Simulation summary

| Compound | Symmetry | System | Method | Remark | Result |
|---|---|---|---|---|---|
| intermetallic TaTi2Ru | P4/mmm, tetragonal | - | DFT (PBEsol) | - | enthalpy of formation -0.36 eV per atom |
| intermetallic BaMg2Ag2 | I4/mmm, tetragonal | - | MN15-L | - | DOS near E_F (about ±0.2 eV) 0.584 states/eV per atom |
| cobalt manganese oxide CoMnO3 | R-3, rhombohedral | - | hybrid DFT (HSE06) | - | calculated minimum direct energy gap 2.522 eV; maximum local spin moment 2.702 μB |
| CsIrSe2 | P63/mmc | - | optB88-vdW | - | enthalpy of formation -0.60 eV per atom |
| Zr2HfSiC4 | P3m1, trigonal | +1.5% biaxial strain in the (11-20) plane | SevenNet-l3i5+D3(BJ) (machine-learned potential) | - | volume per atom 15.0 Å³/atom |
| CsRb2TlCl4 | I4/mmm | - | hybrid DFT (HSE06) | - | calculated band gap 4.83 eV |
| intermetallic SrTiPt2Al | I-4m2, tetragonal | - | hybrid DFT (HSE06) | doubtful: it includes the strain energy of another functional's geometry | enthalpy of formation -0.93 eV per atom |
| Al2BP2As | P3m1, trigonal | - | DFT (r2SCAN) | - | a-axis length 3.710 angstrom; unit cell dimension c 9.218 angstrom; mass density 3.047 g/cc; average nearest-neighbour interatomic distance 2.188 angstrom; min. P–1NN distance 1.969 angstrom; longest center-to-vertex distance in the P coordination polyhedron 2.355 angstrom |
| Lu2CS | P63/mmc, hexagonal | on the lattice of Sc2CS | mBEEF | - | DOS near E_F (about ±0.2 eV) 0.042 states/eV per atom |
| GeCl4 | I-42m, tetragonal | - | SevenNet-l3i5+D3(BJ) (machine-learned potential) | - | lowest zone-center optical phonon frequency (negative if imaginary) 54.10 1/cm |
| Mg2InN | P63/mmc | - | DFT (LDA) | - | DOS near E_F (about ±0.2 eV) 0.274 states/eV per atom |
| intermetallic Ir7In | Fm-3m, cubic | - | DFT (PBEsol) | doubtful | DOS near E_F (about ±0.2 eV) 0.770 states/eV per atom |
| In4NPSbAs | I-4, tetragonal | - | DFT (PBEsol) | - | volume per atom 24.9 Å³/atom |
| potassium platinum hydride K2PtH4 | I4/mmm, tetragonal | - | DFT (r2SCAN) | - | volume per atom 18.1 Å³/atom |
| VS2 | Pa-3 | - | hybrid DFT (HSE06) | - | magnetic moment per atom 1.00 Bohr magnetons per atom |
| strontium yttrium silver telluride Sr2YAgTe4 | P2/m, monoclinic | - | DD-RSH-CAM | - | calculated band gap 1.43 eV |